formula  symmetry  system  theory  remark  result
Li7VN4  P42/nmc  neutral V vacancy, 48-atom cell  DFT-LDA  -  total magnetization of the cell 5 Bohr magnetons; maximum site-projected spin moment 0.838 Bohr magnetons
B2 ScIr  Pm-3m  neutral vacancy on the iridium sublattice (V_Ir), 32-atom host supercell  GGA-PBEsol  doubtful: the moment doesn't fit the electron count, so bands are partly filled on this k-mesh  total magnetization of the cell 0.865 Bohr magnetons; maximum site-projected spin moment 0.030 Bohr magnetons
β-MgMoO4  -  indium substitutional on molybdenum (In_Mo) (site 1 of 2), on 1 of 4 sublattice sites  PBEsol+SOC  -  total magnetization of the cell 2.999 Bohr magnetons; maximum site-projected spin moment 0.753 Bohr magnetons; maximum absolute site-resolved orbital moment m_orb 0.002 Bohr magnetons
In2Ga6As5Sb3  P3m1  sulfur substitutional on arsenic (S_As) (site 3 of 5), on 1 of 15 sublattice sites  r2SCAN meta-GGA  doubtful: the moment doesn't fit the electron count, so bands are partly filled on this k-mesh  total magnetization of the cell 0.572 Bohr magnetons; maximum site-projected spin moment 0.048 Bohr magnetons
Ni2Mo3O8  P63mc  hydrogen substitutional on oxygen (H_O) (next to 2 Mo and 2 Ni), on 1 of 16 sublattice sites  PBEsol+SOC  -  total magnetization of the cell 6.987 Bohr magnetons
Ba2Cd2As3  C2/m  neutral vacancy on the arsenic sublattice (V_As) (7-fold site), 42-atom host supercell  r2SCAN+D4  doubtful: the moment doesn't fit the electron count, so bands are partly filled on this k-mesh  total magnetization of the cell 0.500 Bohr magnetons; maximum site-projected spin moment 0.026 Bohr magnetons
MgCN2  R-3m  Mo substituting for Mg, 1 in 13  r2SCAN meta-GGA  -  total magnetization of the cell 2 Bohr magnetons
alpha-TeO2  P41212  Ru substituting for Te, 1 in 8  DFT-LDA  -  total magnetization of the cell 1.999 Bohr magnetons; maximum site-projected spin moment 1.295 Bohr magnetons
K3NaZn2Sn2  Pm  neutral Na vacancy, 32-atom cell  r2SCAN+rVV10  doubtful: the moment doesn't fit the electron count, so bands are partly filled on this k-mesh  total magnetization of the cell 0.750 Bohr magnetons; maximum site-projected spin moment 0.108 Bohr magnetons
CsMnCrF6  P312  neutral manganese interstitial (Mn_i), 27-atom host supercell  vdW-DF-C09  -  total magnetization of the cell 31 Bohr magnetons; maximum site-projected spin moment 4.587 Bohr magnetons
trirutile NiTa2O6  -  vanadium substitutional on nickel, on 1 of 4 sublattice sites  r2SCAN+rVV10  -  total magnetization of the cell 8.922 Bohr magnetons; maximum site-projected spin moment 2.153 Bohr magnetons
Ga2SSe2  Imm2  neutral vacancy on the gallium sublattice (V_Ga), 45-atom host supercell  GGA-PBEsol  -  total magnetization of the cell 1 Bohr magnetons; maximum site-projected spin moment 0.261 Bohr magnetons
ZrSn4S4Se6  P3m1  antimony substitutional on selenium (Sb_Se) (site 4 of 6), on 1 of 18 sublattice sites  DFT-LDA  doubtful: the moment doesn't fit the electron count, so bands are partly filled on this k-mesh  total magnetization of the cell 0.748 Bohr magnetons; maximum site-projected spin moment 0.105 Bohr magnetons
Cu4Al7NiO16  P2/m  widely separated impurity pair  HSE06 hybrid DFT  doubtful  total magnetization of the cell 6 Bohr magnetons; maximum site-projected spin moment 0.842 Bohr magnetons
LiMnO2  Fddd  lead substitutional on lithium (Pb_Li), on 1 of 8 sublattice sites  r2SCAN meta-GGA  -  total magnetization of the cell 1 Bohr magnetons
HgO  P3221  Cu substituting for Hg, 1 in 12  r2SCAN+D3(BJ)  -  total magnetization of the cell 1 Bohr magnetons; maximum site-projected spin moment 0.622 Bohr magnetons
Ba4TiRu3O12  R-3m  La substituting for Ba (site 2 of 2), 1 in 8  HSEsol  -  total magnetization of the cell 7 Bohr magnetons; maximum site-projected spin moment 1.230 Bohr magnetons
ordered PbSe0.5Te0.5  I41/amd  neutral vacancy on the lead sublattice (V_Pb), 32-atom host supercell  DFT-LDA  doubtful: the moment doesn't fit the electron count, so bands are partly filled on this k-mesh  total magnetization of the cell 0.739 Bohr magnetons; maximum site-projected spin moment 0.186 Bohr magnetons
zinc-blende GaSb  F-43m  nickel substitutional on gallium (Ni_Ga), on 1 of 16 sublattice sites  GGA-PBEsol  doubtful: the moment doesn't fit the electron count, so bands are partly filled on this k-mesh  total magnetization of the cell 1.889 Bohr magnetons; maximum site-projected spin moment 0.617 Bohr magnetons
monoclinic wolframite ScNbO4  -  calcium substitutional on scandium (Ca_Sc), on 1 of 4 sublattice sites  r2SCAN+D3(BJ)  -  total magnetization of the cell 1 Bohr magnetons; maximum site-projected spin moment 0.108 Bohr magnetons
Li2CoGeS4  Pc  arsenic substitutional on sulfur (As_S) (site 1 of 4), on 1 of 16 sublattice sites  optPBE-vdW  -  total magnetization of the cell 12.99 Bohr magnetons; maximum site-projected spin moment 2.280 Bohr magnetons
K2CuP  Cmcm  nickel substitutional on copper (Ni_Cu), on 1 of 8 sublattice sites  r2SCAN meta-GGA  -  total magnetization of the cell 1 Bohr magnetons; maximum site-projected spin moment 0.764 Bohr magnetons
K3CrO8  I-42m  neutral O interstitial, 24-atom cell  GGA-PBEsol  -  total magnetization of the cell 2 Bohr magnetons; maximum site-projected spin moment 0.979 Bohr magnetons
InGaAl2O6  R-3  cadmium substitutional on indium (Cd_In), on 1 of 4 sublattice sites  r2SCAN+rVV10  -  total magnetization of the cell 1 Bohr magnetons; maximum site-projected spin moment 0.117 Bohr magnetons